{"formula": "ZrN", "sg": "Fm-3m", "case": "free-standing 0.46 nm thick (100) film, 2 atomic layers, 300 K, current along [001]", "xc": "PBEsol + non-self-consistent spin-orbit coupling on rescaled r2SCAN geometries", "remark": "not checked against measurements", "width-normalized ballistic conductance [G₀/nm]": 7.34, "Sharvin conductance per unit area [×10¹⁵ S/m²]": 1.25, "(G_bal/A)/(G_bal/A)_bulk": 1.19, "(σ/τ)/(σ/τ)_bulk at equal constant τ": 0.922}
{"formula": "GeCl4 on α-cristobalite SiO2(101) with 4.9 single silanols per nm²", "case": "not dissociated, surface concentration 0.61E14 cm-2", "xc": "r2SCAN+rVV10", "remark": "this method missed its lab check", "energy of adsorption, negative when adsorption is favorable [eV]": -0.44}
{"formula": "corundum (Al2O3)", "case": "Sb_Al center, q = -2, Sb relaxed off-site, no electron–phonon scattering, defect density 1e20 cm⁻³, isotropic average", "xc": "r2SCAN + T-matrix and Boltzmann transport", "remark": "this method missed its lab check on dopants that give free carriers; the defect's scattering is probably a little low; may not be converged in the phonon mesh; the change in the bonds probably reaches beyond the atoms calculated", "300 K lattice thermal conductivity with phonon MFPs boundary-limited to 20 nm [W/(m K)]": 9.33, "300 K lattice thermal conductivity with phonon MFPs boundary-limited to 100 nm [W/(m K)]": 13.5, "300 K lattice thermal conductivity with phonon MFPs boundary-limited to 1000 nm [W/(m K)]": 19.1}
{"formula": "gaseous Hf(vinyl)(OMe)3", "case": "name: trimethoxo(vinyl)hafnium", "xc": "binary-encounter-Bethe (BEB) theory on Hartree-Fock orbitals with an ωB97M-V threshold", "remark": "not checked against measurements; Hartree-Fock's electronic state may differ from DFT's", "total electron-impact ionization cross section at 70 eV [Å²]": 21.3, "total electron-impact ionization cross section at 100 eV [Å²]": 21.1, "total electron-impact ionization cross section at 200 eV [Å²]": 17.3, "total electron-impact ionization cross section at 500 eV [Å²]": 10.4, "total electron-impact ionization cross section at 1000 eV [Å²]": 6.38}
{"formula": "Al5Ni2Zr", "sg": "I4/mmm, No. 139", "xc": "r2SCAN+SOC", "remark": "not checked against measurements", "ρ₀λ product along a (constant mean free path approximation) [×10⁻¹⁶ Ω m²]": 13.4, "c-axis ρ₀λ figure of merit in the constant-mean-free-path approximation [×10⁻¹⁶ Ω m²]": 34.2, "product of bulk resistivity and electron mean free path, averaged over current directions, with constant mean free path [×10⁻¹⁶ Ω m²]": 16.8}
{"formula": "alpha-Ga2O3", "sg": "R-3c, No. 167", "case": "Mg_Ga center, -1 charge state, 1 × 10²⁰ defects per cm³, at 300 K within the relaxation time approximation, excluding scattering by free carriers", "xc": "HSE06 (partly with r2SCAN force constants) + T-matrix and Boltzmann transport", "remark": "the same calculation in r2SCAN missed its lab check on dopants that give free carriers; the defect's scattering is probably a little low", "frequency below which phonons contribute 50% of κL [THz]": 2.6, "MFP at the 50% point of the phonon thermal conductivity accumulation function [nm]": 61}
{"formula": "antipolar orthorhombic (Pbca) Hf0.5Zr0.5O2 with La on 6.25% of the cation sites and compensating vacancies on 1.56% of the O sites", "case": "clamped to the polar phase's (001) plane at +2% biaxial strain, in its own lowest orientation, one quasi-random Hf15Zr15La2O63 cell", "xc": "HSE06 on r2SCAN+rVV10 geometries", "remark": "not checked against measurements", "film energy relative to the polar orthorhombic phase (Pca2_1) film [meV per formula unit]": -6.8}
{"formula": "wurtzite GaN", "case": "P_N–F_i pair, charge -1, atom: P with 4 Ga at 2.15 to 2.25 Å and 1 F at 2.37 Å, part of the defect", "xc": "r2SCAN ΔSCF", "remark": "such values missed their lab check, which had only other elements", "P 2p XPS chemical shift vs. P on the Ga site (q = +2) [eV]": -6.74, "initial-state P 2p binding-energy shift with respect to the P_Ga defect with charge +2 [eV]": -6.25, "final-state component of the P 2p CLS (vs. P_Ga with q = +2) [eV]": -0.49}
{"formula": "Si(001) 2×1 surface without co-adsorbates", "case": "reaction I* + H* → HI(g) (recombinative desorption) at the two atoms of one dimer (Si-I and Si-H), cell cross-section 2.36 nm² parallel to the surface", "xc": "r2SCAN+rVV10", "remark": "this method missed its lab check on barriers; no saddle was found", "activation energy [eV]": 3.04}
{"formula": "N on O's site in amorphous InGaZnO4 (cooled at 3 K/ps)", "case": "at an O site originally bonded to Ga at 1.85 Å, Zn at 2.03 Å, Zn at 2.07 Å, Zn at 2.09 Å", "xc": "r2SCAN meta-GGA", "remark": "a learned potential made the glass; not checked against measurements, and a related check on crystals missed; one site in one model", "(+/−) CTL above the VBM [eV]": 0.87}
{"formula": "a-InGaZnO (In:Ga:Zn = 4:1:1) with one O atom replaced by N", "case": "on a threefold O site with Ga (1.85, 1.87 Å) and In (2.13 Å) neighbors in the defect-free host, Fermi energy at the conduction band edge, with respect to ½N2 and ½O2", "xc": "HISS", "remark": "a learned potential made the glass; not checked against measurements, and a related check on crystals missed; one site in one model", "E^f (q = +1) [eV]": 6.28, "E^f (q = -1) [eV]": 4.20}
{"formula": "extra O atom on the surface of free-standing puckered monolayer SnS", "xc": "HSE06 hybrid DFT", "remark": "not checked against measurements", "ΔHf(q = 0) vs O2 gas [eV]": -0.98}
{"formula": "RP-structured Ca4Zr3O10", "case": "unstressed P21/c phase, ideal Ruddlesden-Popper setting with a ≤ b", "xc": "DFT-LDA", "remark": "not checked against measurements; the Ruddlesden-Popper cell can't hold tilts that may lower it", "avg. ∠M–X–M (X = anion linking MX₆ octahedra) [degrees]": 144.6, "maximum lattice angle deviation from 90° [degrees]": 2.0}
{"formula": "reaction Ni(EtCp)2* → Ni(cyclo[C(CHCH3)CHCHCHCH])(EtCp)* + H* on Ni/Si-terminated NiSi(111)", "xc": "r2SCAN+rVV10//rev-vdW-DF2", "remark": "this method puts whole depositions too far uphill", "ΔrE for separately adsorbed species [eV]": -1.93}
{"formula": "gaseous InH2Ph⁻", "case": "doublet, anion of: dihydrido(phenyl)indium", "xc": "ωB97X-D3(BJ)", "In(center)–H(ligand) distance [angstrom]": 1.783, "In(center)–C(ligand) distance [angstrom]": 2.213, "angle C-In-H [degrees]": 108, "H–In–H interatomic angle [degrees]": 113}
{"formula": "O4SnZn2", "sg": "P4122, No. 91", "case": "Hf_Zn center, Wyckoff 4a site, 6-fold coordinated by O, mean neighbour distance 2.13 Å", "xc": "r2SCAN meta-GGA", "Bader charge of the Hf atom in charge state +2 [e]": 2.69}
{"formula": "gaseous Nb(NtBu)(NEt2)2", "case": "name: (tert-butylimido)bis(diethylamido)niobium", "xc": "ωB97M-V without VV10//ωB97X-D3(BJ)", "dipole moment [D]": 2.18}
{"formula": "Ru(cyclo[CCHCHCHCHCH])(chd) adsorbed on Ru(0001)", "case": "chd: 1,3-cyclohexadiene", "xc": "rev-vdW-DF2", "remark": "this method missed its lab check", "E_form (ref. Ru(s), CH4(g), H2(g)) [eV]": 10.14}
{"formula": "[Hf(C6H5O7)(OH)2(H2O)2]⁻(aq)", "case": "capped octahedral, singlet, ligand bound by 1 alcohol O and 2 carboxyl O, protonated at carboxyl O; ligand, in any protonation state: citrate", "xc": "ωB97M-V/SMD//B3LYP-D4 with no outer waters", "net atomic charge of hafnium from intrinsic atomic orbitals [e]": 1.71, "intrinsic atomic orbital charge on the citrate ligand [e]": -2.04, "average net charge per water ligand from IAO population analysis [e]": 0.18, "average IAO charge per hydroxide ligand [e]": -0.51, "net atomic charge of the most positive H from IAO population analysis [e]": 0.434}
{"formula": "Ga migration along the Σ9 (221)[1-10] symmetrical tilt grain boundary in fcc Al", "xc": "r2SCAN meta-GGA", "remark": "this method missed its lab check", "substitutional Ga energy relative to the most stable Ga site there [eV]": 0.00, "energy of substitutional Ga paired with an Al-site vacancy, relative to the lowest-energy Ga state there [eV]": 0.43, "energy difference between the Ga interstitial or interstitialcy and the most stable state of Ga there [eV]": 0.53}
{"formula": "one Nb atom on substrate-free graphene with a V6 hole (one C6 ring removed) and one F attached to each of its 6 rim atoms", "xc": "HSE06+rVV10 on r2SCAN+rVV10 geometries", "remark": "the same calculation in r2SCAN+rVV10 missed its lab check; a lower state that displaces an atom of the sheet isn't counted", "binding energy at the most stable site, relative to the free atom (positive = bound) [eV]": 1.67, "energy change from an adatom on the pristine sheet to the most stable site [eV]": -0.47}
{"formula": "fluorite CaF2", "case": "Al_i center", "xc": "DD-RSH-CAM", "remark": "this charge state isn't settled", "closest aluminum–fluorine distance, charge state +3 [angstrom]": 1.76, "closest aluminum–fluorine distance, charge state +1 [angstrom]": 1.89, "closest aluminum–fluorine distance, charge state 0 [angstrom]": 1.82, "closest aluminum–fluorine distance, charge state -1 [angstrom]": 1.90, "closest aluminum–calcium distance, charge state -4 [angstrom]": 2.56, "closest aluminum–calcium distance, charge state -5 [angstrom]": 2.64}
{"formula": "3C-CSi", "case": "Ir_Si center, charge state +1, free-carrier scattering neglected, defect concentration 1 × 10²⁰ cm⁻³", "xc": "HSE06 (partly with r2SCAN force constants) + T-matrix and Boltzmann transport", "remark": "the same calculation in r2SCAN missed its lab check on dopants that give free carriers; from a small supercell, whose images affect the defect strongly", "lattice thermal conductivity at room temperature with defect scattering from the mass difference only [W/(m K)]": 178}
{"formula": "layered hexagonal AlN alloyed with Gd (33.3% of the cation sublattice), flat layers imposed", "case": "wz (0001) in-plane lattice, ε∥ = -1%, 1 SQS, Al32Gd16N48", "xc": "HSE06 on r2SCAN+rVV10 geometries", "remark": "not checked against measurements", "energy difference from the wurtzite film, E − E_film(wurtzite) [meV per formula unit]": 416.3}
{"formula": "Cl-doped amorphous Ga-Zn-O (one Cl_O, Ga:Zn = 2:1)", "case": "on a threefold O site with Ga (1.84, 1.88 Å) and Zn (1.96 Å) neighbors in the defect-free host, Fermi energy at the conduction band edge, with respect to ½Cl2 and ½O2", "xc": "HSE06 (relaxed in HSE06)", "remark": "a learned potential made the glass; not checked against measurements; one site in one model; includes a lasting rearrangement of the glass", "E^f (q = -1) [eV]": 2.91}
{"formula": "removal of one chlorine atom from an isolated GeCl2(OH2) molecule to leave GeCl(OH2)", "xc": "ωB97M-V//ωB97X-D3(BJ)", "remark": "not checked against measurements", "bond dissociation energy D_0 [eV]": 4.20}
{"formula": "Cu(111) (clean surface)", "case": "trichloro(cyclopentadienyl)hafnium adsorbed on a full inhibitor layer of butanethiol (bound by BuSH → C4H9S* + ½ H2; 6.1 per nm²), less one molecule per cell,, cell footprint 1.48 nm²", "xc": "optB88-vdW//r2SCAN+rVV10", "remark": "not checked against measurements", "ΔE_ads for the molecularly adsorbed state (negative = stable) [eV]": -0.77}
{"formula": "bare (110) face of NiAl", "case": "F atom (bonded to Mo; F-Mo 1.85 Å) of intact adsorbed MoF6, adsorption density 1.08 nm⁻²", "xc": "r2SCAN+rVV10", "remark": "partly dissociated, with a bond stretched by over 18%", "perpendicular height above the outermost heavy atom of the adsorbate-free substrate [angstrom]": 2.8}
{"formula": "gaseous SiMe3(O2CH)", "case": "name: (formato)trimethylsilane", "xc": "binary-encounter-Bethe (BEB) theory on Hartree-Fock orbitals with an ωB97M-V threshold", "remark": "not checked against measurements", "electron collisional ionisation rate coefficient in a Maxwellian plasma with kT_e = 2 eV [m³/s]": 1.7e-16, "electron collisional ionisation rate coefficient in a Maxwellian plasma with kT_e = 3 eV [m³/s]": 1.8e-15, "electron collisional ionisation rate coefficient in a Maxwellian plasma with kT_e = 5 eV [m³/s]": 1.5e-14, "electron collisional ionisation rate coefficient in a Maxwellian plasma with kT_e = 10 eV [m³/s]": 9.2e-14}
{"formula": "amorphous Si3N4 with 4.3 NH2 and 4.3 NH per nm²", "case": "reaction MoOF4 → MoOF3* + F* at a full inhibitor layer of acetic acid (bound by AcOH + NH2* → C2H3O2* + NH3; 4.3 per nm²), 1.16 nm² cell", "xc": "rev-vdW-DF2//r2SCAN+rVV10", "remark": "not checked against measurements; from a constrained structure, not a true saddle; its edge-sharing tetrahedra may be unusually reactive; one patch of a glass that a learned potential made; the slab has a lower form; the true top may be higher", "transition-state energy relative to the separated reactants [eV]": 0.12, "activation barrier from the adsorbed state [eV]": 1.19, "transition-state destabilization by the inhibitor (positive if raised), inhibited minus uninhibited surface at their respective best sites [eV]": 0.39}
{"formula": "Sb-substituted ZnO (P63mc, Zn-site dopant fraction 6.25%, dopant concentration 2.6×10²¹ cm⁻³)", "case": "periodic array of neutral dopants, at the undoped r2SCAN lattice, site symmetry 1, no spin-orbit coupling", "xc": "TASK on r2SCAN geometries", "remark": "not checked against measurements; another form is close in energy, and other methods may prefer it; its carriers are neither clearly free nor bound", "energy shift of the top of the valence band on doping, with the cores of the host atoms lined up [eV]": -0.011, "spectral weight PKm(k) of the valence band edge state [%]": 72, "Sb contribution to the valence band maximum [%]": 1.3}
{"formula": "wurtzite GaN with Lu on 16.7% of the cation sites", "case": "(0001) film at +2% biaxial strain, one quasi-random Ga40Lu8N48 cell", "xc": "r2SCAN meta-GGA", "remark": "not checked against measurements", "open-circuit longitudinal sound velocity along the c axis [km s⁻¹]": 6.48}